First-principles data

* orthorhombic MgB7(001) covered by tetragonal WSi2(110): r2SCAN+rVV10 (remark: this method failed a lab check: work of separation) work of separation per unit area 2.78 J m-2
* P21/c Ca3WO6(001) on P63/m Ba4Ta2O9(0001): r2SCAN+rVV10 work of separation per unit area 1.09 J m-2, closest atomic contact across the interface 2.32 Å, interface dipole barrier 2.33 eV
* rhombohedral Al2O3(01-12) covered by cubic LaZn(111): r2SCAN+rVV10 (remark: this method failed a lab check: work of separation) work of separation per unit area 1.49 J m-2
* cubic ZnSe(100) covered by cubic NiO(100): r2SCAN+rVV10 work of separation per unit area 0.92 J m-2, closest atomic contact across the interface 2.02 Å, interface dipole barrier -0.75 eV
* Pnma Ni2Si(100) on I4/mmm MoSi2(001): r2SCAN+rVV10 work of separation per unit area 4.28 J m-2, closest atomic contact across the interface 2.18 Å, contact potential difference (CPD) -0.02 eV
* tetragonal MgGeP2(001) covered by cubic KMgF3(100): r2SCAN+rVV10 work of separation per unit area 0.70 J m-2, closest atomic contact across the interface 1.95 Å, interface dipole barrier -1.35 eV
* cubic MgRh2O4(111) covered by cubic Rb2Te(111): r2SCAN+rVV10 work of separation per unit area 1.25 J m-2, closest atomic contact across the interface 2.65 Å, interface dipole barrier -1.55 eV
* Au(111)/Sr-terminated cubic perovskite-type SrMoO3(001) stack: r2SCAN+rVV10 interface separation energy 1.50 J m-2, adhesion work (no more than twice the surface energy of the metal) 1.50 J m-2, contact angle 77 degrees, interfacial separation 2.90 Å
* tetragonal SrZnF4(101) covered by hexagonal MoP(0001): r2SCAN+rVV10 (remark: this method failed a lab check: work of separation) work of separation per unit area 1.72 J m-2
* Ta(110) on YTaO4(010) (M′-fergusonite structure): r2SCAN+rVV10 (remark: this method failed a lab check: a work of adhesion's change between two substrates) interface separation energy 1.72 J m-2, adhesion work (no more than twice the surface energy of the metal) 1.72 J m-2, contact angle 113 degrees
* Pb(111) on Co-ended CoSi(111) (FeSi structure): r2SCAN+rVV10 interface separation energy 1.55 J m-2, adhesion work (no more than twice the surface energy of the metal) 0.93 J m-2, contact angle 0 degrees, interfacial separation 1.82 Å
* cubic CaF2(111) covered by monoclinic YTaO4(010): r2SCAN+rVV10 work of separation per unit area 0.93 J m-2, closest atomic contact across the interface 2.25 Å, interface dipole barrier 0.95 eV
* cubic Co2MnSi(111) covered by trigonal Ni2In3(0001): r2SCAN+rVV10 work of separation per unit area 3.26 J m-2, closest atomic contact across the interface 2.38 Å, contact potential difference (CPD) 0.43 eV
* P21/m In6S7(101) on P-6m2 InSe(0001): r2SCAN+rVV10 work of separation per unit area 0.21 J m-2, closest atomic contact across the interface 3.16 Å, interface dipole barrier 0.34 eV
* Bi(0001)/S-terminated 211 MAX-type Ti2SC(0001) stack: r2SCAN+rVV10 interface separation energy 0.69 J m-2, adhesion work (no more than twice the surface energy of the metal) 0.62 J m-2, contact angle 0 degrees, interfacial separation 2.66 Å
* K(110)/MnP-type NiSi(210) stack: r2SCAN+rVV10 interface separation energy 1.53 J m-2, adhesion work (no more than twice the surface energy of the metal) 0.26 J m-2, contact angle 0 degrees, interfacial separation 1.81 Å
* cubic Na2O(110) covered by hexagonal TaB2(10-11): r2SCAN+rVV10 (remark: this method failed a lab check: work of separation) work of separation per unit area 1.24 J m-2
* monoclinic In2Si2O7(110) covered by tetragonal SrTiN2(001): r2SCAN+rVV10 work of separation per unit area 1.10 J m-2, closest atomic contact across the interface 2.28 Å, interface dipole barrier -2.67 eV
* hexagonal MoTe2(0001) covered by rhombohedral RbSmSe2(10-14): r2SCAN+rVV10 work of separation per unit area 0.32 J m-2, closest atomic contact across the interface 3.71 Å, interface dipole barrier -0.27 eV
* tetragonal HfSiO4(110) covered by cubic Th(111): r2SCAN+rVV10 (remark: this method failed a lab check: work of separation) work of separation per unit area 1.51 J m-2
* rhombohedral BaNiF6(10-10) covered by tetragonal ZrO2(001): r2SCAN+rVV10 work of separation per unit area 0.60 J m-2, closest atomic contact across the interface 2.17 Å, interface dipole barrier 0.25 eV
* Bi(0001)/α-MoB-type WB(110) stack: r2SCAN+rVV10 interface separation energy 1.08 J m-2, contact angle 0 degrees, interfacial separation 2.17 Å
* Sn(100)/B-type pentoxide-type Ta2O5(100) stack: r2SCAN+rVV10 (remark: this method failed a lab check: a work of adhesion's change between two substrates) interface separation energy 0.47 J m-2, adhesion work (no more than twice the surface energy of the metal) 0.47 J m-2, contact angle 102 degrees
* TiSi2(010) [Cmcm] covered by hexagonal Cr2AlC(0001): r2SCAN+rVV10 work of separation per unit area 5.21 J m-2, closest atomic contact across the interface 2.39 Å, contact potential difference (CPD) -0.58 eV
* monoclinic Cu2SiS3(010) covered by rhombohedral CuRhO2(01-12): r2SCAN+rVV10 work of separation per unit area 1.29 J m-2, closest atomic contact across the interface 2.04 Å, interface dipole barrier -0.28 eV
* rhombohedral KPrS2(10-14) covered by hexagonal NbN(10-10): r2SCAN+rVV10 (remark: this method failed a lab check: work of separation) work of separation per unit area 0.76 J m-2
* bilayer PtO2: r2SCAN+rVV10 separation energy per unit area 0.422 J m-2, shear stiffness K_s 48.3 GPa/nm, interlayer distance between facing atomic planes 2.285 Å
* cubic LaAlO3(110) covered by orthorhombic MoO3(100): r2SCAN+rVV10 work of separation per unit area 0.40 J m-2, closest atomic contact across the interface 2.68 Å, interface dipole barrier 0.40 eV
* cubic Ca3PN(110) covered by cubic Cu(111): r2SCAN+rVV10 (remark: this method failed a lab check: work of separation) work of separation per unit area 1.09 J m-2
* P-6m2 WC(10-10) on I4/mmm WSi2(001): r2SCAN+rVV10 work of separation per unit area 3.63 J m-2, closest atomic contact across the interface 1.83 Å, contact potential difference (CPD) 0.84 eV
* orthorhombic Cu2CdGeS4(110) covered by orthorhombic MgSiN2(100): r2SCAN+rVV10 work of separation per unit area 0.91 J m-2, closest atomic contact across the interface 1.98 Å, interface dipole barrier -0.73 eV
* cubic ThO2(111) covered by cubic Pd(110): r2SCAN+rVV10 (remark: this method failed a lab check: work of separation) work of separation per unit area 1.48 J m-2